Calculated properties

Within r2SCAN, orthorhombic SrBiO2Br (space group Cmcm, #63) (at T = 600 K) is found to have a median free path (heat carriers) of 6.5 nm, a median speed (heat carriers) of 1.9 km/s and a median lifetime (heat carriers) of 3.8 ps.

tetragonal SrPtIn6 (space group P4/mmm, #123) was studied in r2SCAN, where its resistivity rise at 300 K equals 0.34 % per K, its resistivity at 77 K equals 3.7 μΩ cm, its resistivity of 8nm wire along best of three axes at 300 K equals 32 μΩ cm, its current weighted mean free path at 300 K equals 12 nm, its Drude lifetime at 300 K equals 11 fs and its electronic thermal conductivity by Wiedemann Franz at 300 K equals 42 W/(m K).

trigonal CsFeMo2O8 (space group P-3, #147) was studied in r²SCAN+U, where its rms displacement along one axis at 0 K (Cs) equals 0.049 Å, its rms displacement along one axis at 0 K (Fe) equals 0.043 Å, its rms displacement along one axis at 0 K (Mo) equals 0.038 Å and its rms displacement along one axis at 0 K (O) equals 0.069 Å.

Within r2SCAN, Sc3RuPt2Ga3 (space group P-62m) is found to have a superconducting temperature at other mu star (0.10) of 1.7 K and a superconducting temperature at other mu star (0.16) of 0.47 K.

Within r2SCAN, weberite-type Sm3TaO7 (space group C222_1, #20) is found to have an isochoric specific heat at 298 K of 0.295 J/(g K).

CaMo2O4 (space group Pmmn) was studied in r²SCAN+U, where its mean phonon frequency (Ca) equals 213 cm-1, its mean phonon frequency (Mo) equals 218 cm-1 and its mean phonon frequency (O) equals 436 cm-1.

Within r2SCAN, YAP (yttrium monoaluminate) is found to have a Frohlich binding (hole) of 309 meV and a Frohlich binding (electron) of 308 meV.

Ca2TeSe (space group R-3m) (at 600 K) was studied in r²SCAN+rVV10, where its lattice thermal conductivity (a) equals 3.1 W/(m K), its lattice thermal conductivity (b) equals 3.1 W/(m K) and its lattice thermal conductivity (c) equals 3.4 W/(m K).

Within r2SCAN, AgGeSiP3 (space group Cm) (at 300 K) is found to have a median free path (heat carriers) of 190 nm, a median speed (heat carriers) of 2.9 km/s and a median lifetime (heat carriers) of 64 ps.

Within r²SCAN with spin–orbit coupling, tetragonal ordered Hg0.5Zn0.5Te (space group I-42d, #122) (remark: The undoped crystal's own electrons and holes change the coefficient by 10 μV/K or more up to 10¹⁸ per cm³ at 600 K and up to 10¹⁹ at 900 K, and the second set's often at heavier doping and lower temperature too. Those values, of which some even have their sign reversed, hang on the gap, and on giving electrons and holes the same relaxation time. r2SCAN usually makes a gap too narrow. HSE06 gives these bands a gap of 0.79 eV) is found to have a undoped conductivity over relaxation time (a, 300 K) of 0.00081 ×10¹⁸ per Ω m s, a undoped conductivity over relaxation time (a, 600 K) of 0.076 ×10¹⁸ per Ω m s, a undoped conductivity over relaxation time (a, 900 K) of 0.41 ×10¹⁸ per Ω m s, a undoped conductivity over relaxation time (c, 300 K) of 0.00079 ×10¹⁸ per Ω m s, a undoped conductivity over relaxation time (c, 600 K) of 0.073 ×10¹⁸ per Ω m s and a undoped conductivity over relaxation time (c, 900 K) of 0.39 ×10¹⁸ per Ω m s.

Within r2SCAN, triclinic ZnGa2Se2S2 (space group P1, #1) is found to have an electronic permittivity of 6.11, an ionic permittivity of 3.10, a refractive index of 2.47, a birefringence of 0.049, a reflectance below the gap of 0.180 and an electronic polarisability of 23.8 Å³ per formula unit.

orthorhombic CaZn2WN4 (space group Pmn2_1, #31) (at T = 300 K) was studied in r2SCAN, where its lattice thermal conductivity within one 100 nm grain (a) equals 6.4 W/(m K), its lattice thermal conductivity within one 100 nm grain (b) equals 4.1 W/(m K) and its lattice thermal conductivity within one 100 nm grain (c) equals 5.7 W/(m K).